First-principles data

compound & symmetry & functional & result \\
\hline
YGaSi & I-4m2 & r²SCAN & ρ 5.26 g/cm3; cohesive energy of the solid 4.60 eV atom⁻¹; density of states at the Fermi level 0.15 per eV per atom \\
KCrCl2 & I4/mcm & r2SCAN+U & ρ 2.77 g/cm3 \\
Y2CF2 & R-3m & r2SCAN+rVV10 & ρ 4.83 g/cm3; E_hull (compound itself excluded from the hull) 90 meV/atom; cohesive energy of the solid 6.29 eV atom⁻¹ \\
ordered Mg2.5Cd0.5Bi2 & P3m1 & r²SCAN & ρ 6.33 g/cm3; E_hull (compound itself excluded from the hull) 13 meV/atom; cohesive energy of the solid 2.13 eV atom⁻¹; density of states at the Fermi level 0.03 per eV per atom \\
Hf6PoTe2 & P63/mcm & r²SCAN & ρ 11.84 g/cm3; E_hull (compound itself excluded from the hull) 128 meV/atom; cohesive energy of the solid 5.37 eV atom⁻¹; density of states at the Fermi level 0.35 per eV per atom \\
Ag3TeBr & R32 & r2SCAN+rVV10 & ρ 6.56 g/cm3; cohesive energy of the solid 2.84 eV atom⁻¹ \\
Li2Ag2Sn & R3m & r²SCAN & ρ 6.60 g/cm3; cohesive energy of the solid 2.67 eV atom⁻¹; density of states at the Fermi level 0.242 per eV per atom \\
CuZn2GaTe4 & I-42m & r²SCAN & ρ 5.76 g/cm3; E_hull (compound itself excluded from the hull) 5 meV/atom; cohesive energy of the solid 2.80 eV atom⁻¹ \\
W2RuB2 & Immm & r²SCAN & ρ 14.62 g/cm3; cohesive energy of the solid 7.23 eV atom⁻¹; density of states at the Fermi level 0.38 per eV per atom \\
Cs3Ag3Bi2 & R-3m & r2SCAN+rVV10 & ρ 6.34 g/cm3; E_hull (compound itself excluded from the hull) 15 meV/atom; cohesive energy of the solid 2.45 eV atom⁻¹ \\
ordered Se4I0.5Br0.5 & P1 & r2SCAN+rVV10 & ρ 4.75 g/cm3; E_hull (compound itself excluded from the hull) 17 meV/atom; cohesive energy of the solid 2.44 eV atom⁻¹ \\
LiMgAlH6 & P-31c & r²SCAN & ρ 1.36 g/cm3; E_hull (compound itself excluded from the hull) 10 meV/atom; cohesive energy of the solid 2.56 eV atom⁻¹ \\
NaSnSb & P63mc & r²SCAN & ρ 4.58 g/cm3; E_hull (compound itself excluded from the hull) -14 meV/atom \\
CrMoCl6 & P-31m & PBE & ρ 2.35 g/cm3; E_hull (compound itself excluded from the hull) 17 meV/atom; cohesive energy of the solid 3.43 eV atom⁻¹ \\
ordered Cs0.2K0.8Cl & C2/m & r2SCAN+rVV10 & ρ 2.19 g/cm3; E_hull (compound itself excluded from the hull) 72 meV/atom; cohesive energy of the solid 3.33 eV atom⁻¹ \\
Zr2Os2Rh3B4 & Fmmm & r²SCAN & ρ 10.62 g/cm3; E_hull (compound itself excluded from the hull) 164 meV/atom; cohesive energy of the solid 6.81 eV atom⁻¹; density of states at the Fermi level 0.48 per eV per atom \\